Calculations on the reaction O-SbBr2* + H2O → O-SbBr(OH)* + HBr (co-reactant's ligand exchange; following O-H* + SbBr3 → O-SbBr2* + HBr; the grafted Sb is bonded to one O of the surface) on α-cristobalite SiO2(101) surface with a single-silanol density of 4.9 nm⁻² (1.63 nm² supercell) with transition-state theory on ωB97M-V//r2SCAN+rVV10 (remark: r2SCAN+rVV10 missed its lab check on barriers; a barrierless path may exist; a lower path may exist; the products lie above the transition state) yield a log10 of the rate of crossing the barrier in s⁻¹ (from the gas at 1 Torr, per free site, 100 °C) of -3.3, a log10 of the rate of crossing the barrier in s⁻¹ (from the gas at 1 Torr, per free site, 200 °C) of -2.4, a log10 of the rate of crossing the barrier in s⁻¹ (from the gas at 1 Torr, per free site, 300 °C) of -1.8, a log10 of the rate of crossing the barrier in s⁻¹ (from the gas at 1 Torr, per free site, 400 °C) of -1.4, a log10 of the rate constant of crossing the barrier in s⁻¹ (from the adsorbed state, 100 °C) of -0.2 and a log10 of the rate constant of crossing the barrier in s⁻¹ (from the adsorbed state, 200 °C) of 2.3.